r2SCAN meta-GGA predicts that Li₂TcCl₆ in P-31c has a formation energy of -1.48 eV/atom.
DFT (PBE) predicts that MnZn₂ in Fd-3m has a formation energy of 0.09 eV/atom.
r2SCAN meta-GGA gives Ba₄Fe₃HfO₁₂ in Im-3 a formation energy of -2.56 eV/atom.
DFT (PBEsol) predicts that LiZn2BO4 in Pc has a formation energy of -1.95 eV/atom.
r2SCAN meta-GGA gives SrRu₂O₆ in R32 a formation energy of -1.52 eV/atom.
r2SCAN meta-GGA gives La₄Si₂Bi in Cc a formation energy of -0.88 eV/atom.
DFT (PBE) gives KAgO in I4/mmm a formation energy of -0.81 eV/atom.
r2SCAN meta-GGA predicts that MgTi₂Pd₂ in I4/mmm has a formation energy of -0.57 eV/atom.
r2SCAN+rVV10 predicts that SrCaSb in I4/mmm has a formation energy of -1.12 eV/atom.
r2SCAN meta-GGA gives EuF2 in Pnma a formation energy of -4.08 eV/atom. Measurements on EuF2 (Fm-3m) find a formation enthalpy of -1188 kJ/mol.
r2SCAN meta-GGA predicts that TlTaB₂O₆ in Pna2₁ has a formation energy of -2.56 eV/atom.
r2SCAN meta-GGA predicts that SrYbO₂ in R-3m has a formation energy of -3.05 eV/atom.
r2SCAN+D4 gives GaS in C2/m a formation energy of -0.74 eV/atom. As measured, GaS (P63/mmc) has a formation enthalpy of -46.4 kcal/mol (298 K, combustion calorimetry).
DFT (PBE) predicts that CaF2-type UN₂ has a formation energy of -1.32 eV/atom.
HSEsol predicts that double perovskite Cs₂AgInBr₆ in Fm-3m has a formation energy of -1.30 eV/atom.
r2SCAN meta-GGA predicts that ordered PtSn₀.₅Si₀.₅ in P2₁/c has a formation energy of -0.61 eV/atom.
HSEsol predicts that MgAl2Se4 in P3m1 has a formation energy of -1.11 eV/atom.
r2SCAN meta-GGA predicts that Fe₃CoAs in R3m has a formation energy of -0.02 eV/atom.
DFT (PBE) gives U3Sb4Te2 in Immm a formation energy of -0.33 eV/atom.
r2SCAN+U predicts that Cr₅V₃O₁₆ in P1 has a formation energy of -2.26 eV/atom.
r2SCAN+D4 gives BF₃ in P6₃/m a formation energy of -3.00 eV/atom.
r2SCAN+rVV10 gives LiMoCl₄ in P2/c a formation energy of -1.54 eV/atom.
r2SCAN+rVV10 predicts that Li₂Au₂I₅Br₃ in P1 (ISPIN = 1) has a formation energy of -0.59 eV/atom.
r2SCAN+U predicts that Li₂NiCl₄ in Cmmm has a formation energy of -1.62 eV/atom.